Simulation summary

Task: estimate the optB88-vdW//rev-vdW-DF2 result for the reaction CCCHCHCHCHCHO* + O* → CCCHCHCHCHCO* + OH* on the Cu(111) surface (remark: the same calculation in rev-vdW-DF2 missed its lab check).
Answer: barrier height from the separately adsorbed reactants 1.25 eV

Q: What does transition-state theory on RPBE with r2SCAN+rVV10's prefactor give for a single Mo adatom on 2 ML pseudomorphic Ag/Mo(110) (remark: not checked against measurements; a lower site may have been missed; the added element's arrangement is assumed; the prefactor is assumed, and may be tenfold off)?
A: The adatom-surface atom exchange rate per path at 25 °C is 690000 s⁻¹, the adatom-surface atom exchange rate per path at 100 °C is 1.4e+07 s⁻¹, the adatom-surface atom exchange rate per path at 250 °C is 4.3e+08 s⁻¹ and the adatom-surface atom exchange rate per path at 400 °C is 2.9e+09 s⁻¹.